Calculations on rhombohedral SnTiO$_{3}$ [R$\bar{3}$c] with r²SCAN+rVV10 yield a net moment of 0.00 μB/atom.